amorphous SiO2 with 4.1 OH per nm², reaction O-H* + Hf(MeCp)2Me(OMe) → O-Hf(MeCp)2Me* + MeOH (Hf(MeCp)2Me(OMe) = methoxo(methyl)bis(methylcyclopentadienyl)hafnium) at a full inhibitor layer of trimethoxy(propyl)silane (bound by Si(nPr)(OMe)3 + H* → SiC5H13O2* + CH4O; 2.8 per nm²), 1.45 nm² cell, gas at 10 Pa by transition-state theory on optB88-vdW//r2SCAN+rVV10 (remark: not checked against measurements; from a constrained structure, not a true saddle; one patch of a glass that a learned potential made; the slab has a lower form; with estimated vibrations) → decadic logarithm of the rate coefficient in s⁻¹ for reaction out of the adsorbed state at 250 °C -32.6
a-Si₃N₄ with an areal density of 4.3 per nm² for NH₂ and 4.3 per nm² for NH, reaction N-H* + MoO2Cl2 → N-MoO2Cl* + HCl at a full inhibitor layer of CF3C2H4SH (bound by CF3C2H4SH + NH2* → C3H4SF3* + NH3; 3.4 per nm²), 1.16 nm² cell, gas at 10 Pa by transition-state theory on ωB97M-V//r2SCAN+rVV10 (remark: not checked against measurements; an unconfirmed saddle; its edge-sharing tetrahedra may be unusually reactive; one patch of a glass that a learned potential made; the slab has a lower form; with estimated vibrations) → decadic logarithm of the rate coefficient in s⁻¹ for reaction out of the adsorbed state at 400 °C 0.8
bare copper(111), reaction [CH3O3S]* + HfCp(NMe2)3 → NMe2* + [CH3O3S]Hf(C5H5)(NMe2)2* (HfCp(NMe2)3 = (cyclopentadienyl)tris(dimethylamido)hafnium) at a full inhibitor layer of methanesulfonic acid (bound by MeSO3H → CH3SO3* + ½ H2; 5.4 per nm²), less one molecule per cell,, 1.48 nm² cell, gas at 10 Pa by transition-state theory on rev-vdW-DF2//r2SCAN+rVV10 (remark: not checked against measurements; an unconfirmed saddle; the reference layer relaxed to a lower form; with estimated vibrations) → decadic logarithm of the rate coefficient in s⁻¹ for reaction out of the adsorbed state at 250 °C -3.2
bare molybdenum(110), reaction MoCp2H2 → MoH(C5H5)2* + H* (MoCp2H2 = bis(cyclopentadienyl)dihydridomolybdenum) at a full inhibitor layer of (dimethylamino)trimethylsilane (bound by SiMe3(NMe2) → SiC5H14N* + ½ H2; 2.0 per nm²), 1.54 nm² cell, gas at 10 Pa by transition-state theory on optB88-vdW//r2SCAN+rVV10 (remark: not checked against measurements; from a constrained structure, not a true saddle; the inhibitors move aside, over an unknown barrier; the top may be a constrained point on the way into the layer; with estimated vibrations) → decadic logarithm of the rate coefficient in s⁻¹ for reaction out of the adsorbed state at 250 °C 2.1
amorphous Ta2O5 with 4.7 OH per nm², reaction [C4H12NSi]* + Ru(tmm)(CO)3 → [C4H12NSi]Ru(tmm)(CO)2* + CO (Ru(tmm)(CO)3 = tricarbonyl(trimethylenemethane)ruthenium) at a full inhibitor layer of bis(dimethylamino)dimethylsilane (bound by SiMe2(NMe2)2 + H* → SiC4H12N* + C2H7N; 3.1 per nm²), less one molecule per cell,, 1.27 nm² cell, gas at 10 Pa by transition-state theory on rev-vdW-DF2//r2SCAN+rVV10 (remark: not checked against measurements; an unconfirmed saddle; one patch of a glass that a learned potential made; the slab has a lower form; with estimated vibrations) → decadic logarithm of the rate coefficient in s⁻¹ for reaction out of the adsorbed state at 250 °C -4.7
amorphous HfO₂ film surface with an areal OH density of 6.7/nm², reaction O-H* + MoO2Cl2 → O-MoOCl2(OH)*, 1.19 nm² cell, gas at 10 Pa by transition-state theory on HSE06-D3(BJ)//r2SCAN+rVV10 (remark: r2SCAN+rVV10 missed its lab check on sticking probabilities; a higher saddle may lie on the way; one patch of a glass that a learned potential made; with estimated vibrations) → decadic logarithm of the rate coefficient in s⁻¹ for reaction out of the adsorbed state at 250 °C 11.5
bare ruthenium(0001), reaction [C5H6O2]H* + RuCp2 → [C5H6O2]Ru(C5H5)* + CpH (RuCp2 = bis(cyclopentadienyl)ruthenium) at a full inhibitor layer of acetylacetone (enol) (bound by Hacac → C5H7O2* + ½ H2; 2.5 per nm²), less one molecule per cell,, 1.57 nm² cell, gas at 10 Pa by transition-state theory on optB88-vdW//r2SCAN+rVV10 (remark: not checked against measurements; from a constrained structure, not a true saddle; with estimated vibrations) → decadic logarithm of the rate coefficient in s⁻¹ for reaction out of the adsorbed state at 250 °C 4.5
amorphous Al₂O₃ film surface with an areal OH density of 7.2/nm², reaction O-[C4H12NSi]* + Ru(EtCp)2 → O-Ru(EtCp)* + [C4H12NSi]EtCp (Ru(EtCp)2 = bis(ethylcyclopentadienyl)ruthenium) at a full inhibitor layer of bis(dimethylamino)dimethylsilane (bound by SiMe2(NMe2)2 + H* → SiC4H12N* + C2H7N; 1.8 per nm²), 1.11 nm² cell, gas at 10 Pa by transition-state theory on optB88-vdW//r2SCAN+rVV10 (remark: not checked against measurements; from a constrained structure, not a true saddle; one patch of a glass that a learned potential made; the slab has a lower form; with estimated vibrations) → decadic logarithm of the rate coefficient in s⁻¹ for reaction out of the adsorbed state at 250 °C -45.2
hydroxylated (1̄11) surface of monoclinic ZrO₂, with 4.5 bridging OH groups per nm², reaction O-H* + Zr(NMe2)4 → O-Zr(NMe2)3* + HNMe2 (Zr(NMe2)4 = tetrakis(dimethylamido)zirconium) at a full inhibitor layer of bis(dimethylamino)dimethylsilane (bound by SiMe2(NMe2)2 + H* → SiC4H12N* + C2H7N; 2.3 per nm²), 1.33 nm² cell, gas at 10 Pa by transition-state theory on optB88-vdW//r2SCAN+rVV10 (remark: not checked against measurements; from a constrained structure, not a true saddle; the reference layer relaxed to a lower form; with estimated vibrations) → decadic logarithm of the rate coefficient in s⁻¹ for reaction out of the adsorbed state at 250 °C -43.9
bare W(110), reaction Si2Cl6 → Si2Cl5* + Cl*, 1.13 nm² cell, gas at 10 Pa by transition-state theory on rev-vdW-DF2//r2SCAN+rVV10 (remark: this method missed its lab check on sticking probabilities; a lower, reacted state exists; with estimated vibrations) → decadic logarithm of the rate coefficient in s⁻¹ for reaction out of the adsorbed state at 250 °C 11.1
clean TiN(100), reaction [C2H3O2]* + MoF6 → F* + [C2H3O2]MoF5* at a full inhibitor layer of acetic acid (bound by AcOH → C2H3O2* + ½ H2; 5.6 per nm²), 1.78 nm² cell, gas at 10 Pa by transition-state theory on optB88-vdW//r2SCAN+rVV10 (remark: not checked against measurements; each molecule is taken to wait as the bound ion; from a constrained structure, not a true saddle; its electronic state is in doubt; the adsorbed precursor is ionized, so this holds only at about one per cell; with estimated vibrations) → decadic logarithm of the rate coefficient in s⁻¹ for reaction out of the adsorbed state at 400 °C 5.3
dimerized (100) face of Si₀.₅Ge₀.₅ (2×1 reconstruction, every dimer atom singly H-terminated), reaction Si-H* + Hf(NMe2)4 → Si-Hf(NMe2)3* + HNMe2 (Hf(NMe2)4 = tetrakis(dimethylamido)hafnium), 1.22 nm² cell, gas at 10 Pa by transition-state theory on ωB97M-V//r2SCAN+rVV10 (remark: r2SCAN+rVV10 missed its lab check on sticking probabilities; a lower path may exist; one random arrangement of the alloy; with estimated vibrations) → decadic logarithm of the rate coefficient in s⁻¹ for reaction out of the adsorbed state at 250 °C 4.7